Ti3VO8 (Immm), (100) biaxial strain, ε = +0.75%; r2SCAN meta-GGA; cell parameter a 5.889 Å; unit cell dimension b 6.491 Å; unit-cell edge length c 6.524 Å; density 4.295 g/cm^3; average nearest-neighbor distance ⟨dNN⟩ 1.940 Å; minimum distance from O to its nearest neighbors 1.932 Å
SrHOI (C2/m), in the unit cell of SrHOBr; r2SCAN meta-GGA; average nearest-neighbor distance ⟨dNN⟩ 1.822 Å; average distance from the I site to its 2 nearest neighbors 2.925 Å
VCuCd2 (P4/mmm); LAK; density of states within about 0.4 eV of the Fermi energy 0.460 states/eV per atom; max. atomic spin moment ms 2.782 μ_B
Na2ScRuO6 (Fm-3m); DFT (PBEsol); lowest zone-center optical phonon frequency (negative if imaginary) -120.2 cm^-1
La2CCl2 (P-3m1), in the unit cell of Gd2CCl2; DFT-LDA (remark: doubtful: the gap is so narrow that the bands may be crossed or inverted); computed Eg (direct) 0.123 eV
Fe4Ni2GaGe (P-4m2); MACE-MPA-0 (machine-learned potential); formation enthalpy -0.12 eV per atom
Zr2Pt7 (C2/m); DFT (PBEsol); density 17.27 g/cm^3; average nearest-neighbor distance ⟨dNN⟩ 2.652 Å; cell parameter a 5.090 Å; unit cell dimension b 8.967 Å; unit-cell edge length c 6.775 Å; β angle of the conventional unit cell 105.7 °
Ba2SrRhSe6 (Fm-3m); DFT (PBEsol); density of states within about 0.2 eV of the Fermi energy 1.234 states/eV per atom; spin polarization P close to the Fermi level -15.11 %; max. atomic spin moment ms 0.285 μ_B
C6H6BFO2 (P2_1/c), (010) biaxial strain, ε = +2%; RS-DDH; computed Eg (direct) 6.669 eV
VHfTaTe6 (R3); rev-vdW-DF2; cell volume per atom 27.4 Å³/atom
In2GaP2As (Cm); DFT (PBEsol); polycrystalline transverse sound velocity 2.663 km/s; θD from elastic constants 304.7 K
half-Heusler MgPtSn; r2SCAN meta-GGA; incompressibility 102 GPa
W2MoTe6 (P-6m2); r2SCAN+rVV10; computed Eg (direct) 0.968 eV
Co5Ge3 (Cmmm), (010) biaxial strain, ε = -1.2%; PET-OMat-S (machine-learned potential); ΔE vs. the undeformed cell 3.625 meV atom⁻¹; mean in-plane normal stress in the tension-positive convention -4.231 GPa
PbGeSi (P-3m1), in the unit cell of SnGeSi; rMS-RPBEl; density of states within about 0.2 eV of the Fermi energy 0.363 states/eV per atom
Y2Pt2In (P4/mbm); DFT (PBEsol); formation enthalpy -1.08 eV per atom
CrFe5Al2 (I4/mmm); r2SCAN meta-GGA (remark: doubtful: it relaxed to a cell whose proportions differ from the given one's by over 8%; without LO-TO splitting); maximum zone-center phonon frequency (no LO-TO splitting) 353 cm^-1
W3CrO12 (I4mm); SCAN (remark: doubtful: it includes the strain energy of another functional's geometry); formation enthalpy -2.02 eV per atom
Gd3Co2Zn (P4/mmm); HSE06 hybrid DFT; lowest zone-center optical phonon frequency (negative if imaginary) 62.23 cm^-1
InGa5BP7 (R3m); DFT (PBEsol); cell volume per atom 19.6 Å³/atom
wurtzite gallium(III) arsenide (P6_3mc), (11-20) biaxial strain, ε = +1.5%; r2SCAN meta-GGA; directionally averaged hole effective mass (harmonic mean) 0.111 m0; ΔE vs. the undeformed cell 4.831 meV atom⁻¹; mean in-plane normal stress in the tension-positive convention 2.342 GPa; vs lab value: unstrained GaAs (F-43m): hole mass = 0.5 m_e (298 K)
C14H8AgP6O2 (P-1), P = 3 GPa; HSE06+D3(BJ); computed energy gap 0.00 eV
LiTaOsSn (F-43m); HSE06 hybrid DFT; conduction-band effective mass 0.42 m0
Mn2Co3Si (P63/mmc); PET-OMat-S (machine-learned potential); incompressibility 128 GPa